When an H interstitial at the Σ5 (210)/[001] symmetric tilt GB in Cu3Au-type Al3Sc (one segregated atom for every 1.12 nm² of boundary) is calculated with r2SCAN (remark: not checked against measurements), the segregation energy of the most favorable segregation site, with respect to an interstitial site in bulk Al3Sc (negative for binding) is -0.47 eV.